PBEsol run on K3NbSe2Te2 (110) surface (Fmm2), 20.2 Å thick film finished: surface energy γ = 0.19 J m⁻²
HISS run on GaAlSeS (P-3m1), ultrathin sheet, 4 layers thick finished: ionization potential = 6.87 eV
rev-vdW-DF2 run on VNiP (P-62m), substitutional Fe impurity at the Ni site, substituted fraction x = 1/9 (remark: doubtful: it includes the strain energy of another functional's geometry) finished: substitutional energy = -0.08 eV
PET-MAD-S 1.6 (machine-learned potential) run on Cu3AgIn4Te8 (R3m) finished: elastic stiffness c44 = 12.32 GPa, maximum zone-centre vibrational frequency of the computational cell = 194.6 cm^-1, enthalpy of mixing ΔH_mix from the R3m end members CuInTe2 and AgInTe2 = -0.278 meV/atom, Poisson's ratio from the Hill-averaged bulk and shear moduli = 0.333, longitudinal wave speed cL in a polycrystal = 3.268 km/s, S-wave velocity of the polycrystalline material = 1.635 km/s
PET-OMat-S+D3(BJ) (machine-learned potential) run on C14N2H6SeS (P1) finished: ΔEf = 0.05 eV atom⁻¹
PET-MAD-S 1.6+D3(BJ) (machine-learned potential) run on Fr2NbSeBr5 (I4mm), (100) surface, 11.3 Å film finished: surface energy γ = 0.26 J m⁻²
PBEsol+DMFT run on Rb2PdH4 (P4_2/mnm) finished: largest local d moment surviving at long times in the paramagnet = 0.023 Bohr magnetons, max. instantaneous d moment = 0.660 Bohr magnetons
PET-MAD-S 1.6 (machine-learned potential) run on Ga5N2P2Sb (Cm), neutral vacant Ga site (site 3 of 5), relative to the pure elements, supercell of 30 atoms finished: defect formation energy = 3.23 eV
mBEEF run on RaIrPtSe2O4 (C2) (remark: doubtful: it includes the strain energy of another functional's geometry) finished: ΔEf = -0.89 eV atom⁻¹
r²SCAN run on PdAgF6 (P-1), O substituting for F (site 1 of 6), 1 in 36 finished: a-axis length = 5.037 Å, length of lattice vector b = 4.987 Å, lattice parameter c = 10.24 Å, average distance from the dopant site to its nearest neighbor = 1.863 Å, volumetric strain based on volume per atom = -0.830 %
PBEsol run on SrMgAg5 (100) surface (I-4m2), 10.8 Å thick film finished: workfunction = 3.97 eV
PBEsol run on HfMoPt4Si6 (Pm), neutral vacant Si site (next to 2 Hf, 4 Pt and 2 Si), supercell size: 24 atoms finished: density of electronic states g(E) within roughly 0.4 eV on either side of the Fermi level = 0.308 states/eV per atom